Computed values

gaseous Rh(acac)(CO), name: (acetylacetonato)(carbonyl)rhodium; G0W0@ωB97X-D3(BJ)//ωB97X-D3(BJ) (remark: not checked against measurements); IE of occupied level 7, numbered from the top with degenerate levels merged 11.5 eV; IE of occupied level 8, numbered from the top with degenerate levels merged 12.8 eV; IE of occupied level 9, numbered from the top with degenerate levels merged 13.3 eV; IE of occupied level 10, numbered from the top with degenerate levels merged 13.8 eV; IE of occupied level 11, numbered from the top with degenerate levels merged 14.0 eV; IE of occupied level 12, numbered from the top with degenerate levels merged 14.5 eV
gaseous V(NEtMe)2, name: bis(ethylmethylamido)vanadium; G0W0@ωB97X-D3(BJ)//ωB97X-D3(BJ) (remark: not checked against measurements); IE of occupied level 7, numbered from the top with degenerate levels merged 7.9 eV; IE of occupied level 8, numbered from the top with degenerate levels merged 9.7 eV; IE of occupied level 9, numbered from the top with degenerate levels merged 11.0 eV; IE of occupied level 10, numbered from the top with degenerate levels merged 11.2 eV; IE of occupied level 11, numbered from the top with degenerate levels merged 12.2 eV; IE of occupied level 12, numbered from the top with degenerate levels merged 12.8 eV
gaseous Mo(EtCp)2H, name: bis(ethylcyclopentadienyl)hydridomolybdenum; G0W0@ωB97X-D3(BJ)//ωB97X-D3(BJ) (remark: not checked against measurements); IE of occupied level 7, numbered from the top with degenerate levels merged 9.6 eV; IE of occupied level 8, numbered from the top with degenerate levels merged 12.0 eV; IE of occupied level 9, numbered from the top with degenerate levels merged 12.2 eV; IE of occupied level 10, numbered from the top with degenerate levels merged 12.6 eV; IE of occupied level 11, numbered from the top with degenerate levels merged 13.0 eV; IE of occupied level 12, numbered from the top with degenerate levels merged 13.6 eV
gaseous SiFClI2, name: chlorofluorodiiodosilane; G0W0@ωB97X-D3(BJ)//ωB97X-D3(BJ); IE of occupied level 7, numbered from the top with degenerate levels merged 13.4 eV; IE of occupied level 8, numbered from the top with degenerate levels merged 13.6 eV; IE of occupied level 9, numbered from the top with degenerate levels merged 16.0 eV; IE of occupied level 10, numbered from the top with degenerate levels merged 16.6 eV; IE of occupied level 11, numbered from the top with degenerate levels merged 16.7 eV; IE of occupied level 12, numbered from the top with degenerate levels merged 18.9 eV